Calculated properties

DFT (PBE) run on Y-segregated Σ5(310) GB in Ag finished: EGB = -0.177 J/m2, interfacial separation energy = 1.81 J/m2, segregation energy of the most weakly bound solute = -1.19 eV, GB expansion = 1.19 angstrom
VASP (PBEsol) run on Ca-segregated Σ5(310) GB in Au finished: EGB = -0.244 J/m2, interfacial separation energy = 2.38 J/m2, average segregation energy = -1.29 eV per solute, segregation energy of the most weakly bound solute = -1.29 eV
DFT (PBE) run on Ru Σ7(21-30) with two B finished: EGB = -0.198 J/m2, interfacial separation energy = 5.10 J/m2, embrittlement energy = -0.201 eV per solute, segregation energy of the most weakly bound solute = -1.82 eV
Our DFT code (PBE) run on Y-segregated Σ5(310) GB in Al finished: EGB = -0.378 J/m2, interfacial separation energy = 1.98 J/m2, segregation energy of the most weakly bound solute = -1.39 eV, GB expansion = 1.15 angstrom
DFT (PBE) run on Cu Σ5(210) grain boundary co-doped with B and Ta finished: EGB = -0.850 J/m2, interfacial separation energy = 3.05 J/m2, segregation energy of the most weakly bound solute = -1.92 eV, GB expansion = 0.942 angstrom
Our DFT code (PBE) run on Ir Σ5(310) with B and Ca finished: EGB = -0.976 J/m2, average segregation energy = -1.87 eV per solute, embrittlement energy = 0.804 eV per solute
VASP (PBEsol) run on Fe Σ5(210) with B and Hf finished: EGB = -1.96 J/m2, average segregation energy = -2.05 eV per solute, GB expansion = 1.21 angstrom
VASP (PBEsol) run on aluminum Σ = 11 (113) CSL boundary containing calcium and platinum finished: EGB = -0.094 J/m2, interfacial separation energy = 1.69 J/m2, average segregation energy = -0.312 eV per solute
VASP (PBEsol) run on Bi-segregated Σ5(310) GB in Ir finished: EGB = -0.069 J/m2, average segregation energy = -2.79 eV per solute, segregation energy of the most weakly bound solute = -2.79 eV, GB expansion = 1.28 angstrom
DFT (PBE) run on Σ7(21-30) GB in Ti with co-segregated B and Ni finished: EGB = -0.050 J/m2, average segregation energy = -0.771 eV per solute, GB expansion = 0.434 angstrom
Our DFT code (PBE) run on Nb-doped Ni Σ5(100) twist grain boundary finished: EGB = 0.804 J/m2, average segregation energy = -0.582 eV per solute, embrittlement energy = -0.327 eV per solute, segregation energy of the most weakly bound solute = -0.582 eV
DFT (PBE) run on Ag Σ5(310) grain boundary co-doped with B and C finished: EGB = -1.19 J/m2, interfacial separation energy = 1.22 J/m2, segregation energy of the most weakly bound solute = -2.18 eV, GB expansion = 0.690 angstrom
VASP (PBEsol) run on Ag Σ5(310) with Ca finished: EGB = -0.042 J/m2, interfacial separation energy = 2.06 J/m2, average segregation energy = -1.10 eV per solute, segregation energy of the most weakly bound solute = -1.10 eV
DFT (PBE) run on Al Σ5(210) with two Ni finished: EGB = -0.342 J/m2, average segregation energy = -1.00 eV per solute, segregation energy of the most weakly bound solute = -1.09 eV, GB expansion = 0.719 angstrom
VASP (PBEsol) run on Al Σ5(210) grain boundary co-doped with Co and Ni finished: EGB = -0.284 J/m2, average segregation energy = -0.998 eV per solute, GB expansion = 0.658 angstrom